DFT results

monoclinic Al<sub>6</sub>AgCa<sub>2</sub> in #12 by r²SCAN → field gradient Vzz (Ca) 0.81 ×10²¹ V/m², field gradient's asymmetry (Ca) 0.30, quadrupole coupling size (Ca) 0.800 MHz, highest NQR line (Ca) 0.170 MHz, field gradient Vzz (Ag) -0.84 ×10²¹ V/m², field gradient's asymmetry (Ag) 0.59
orthorhombic AlGaPtSc in #36 by r²SCAN → field gradient Vzz (Sc) -3.62 ×10²¹ V/m², field gradient's asymmetry (Sc) 0.85, quadrupole coupling size (Sc) 19.3 MHz, highest NQR line (Sc) 3.81 MHz, field gradient Vzz (Ga) 2.72 ×10²¹ V/m², field gradient's asymmetry (Ga) 0.30
trigonal NpCrCaO<sub>6</sub> in #163 by r2SCAN+U → field gradient Vzz (Ca) -0.80 ×10²¹ V/m², field gradient's asymmetry (Ca) 0.00, quadrupole coupling size (Ca) 0.787 MHz, highest NQR line (Ca) 0.169 MHz, field gradient Vzz (Cr) -0.031 ×10²¹ V/m², field gradient's asymmetry (Cr) 0.00
orthorhombic BeMoWB in #38 by r²SCAN → field gradient Vzz (W) -12.1 ×10²¹ V/m², field gradient's asymmetry (W) 0.58, field gradient Vzz (Mo) 2.03 ×10²¹ V/m², field gradient's asymmetry (Mo) 0.53, quadrupole coupling size (Mo) 1.08 MHz, highest NQR line (Mo) 0.309 MHz